Within r²SCAN+rVV10 with HSE06 band edges, monolayer PtS2 on CoSi2(111) (remark: this method failed a lab check: a barrier's change between two contacts, against spectra) is found to have a ΦBn of 1.022 eV and a ΦBp of 1.628 eV.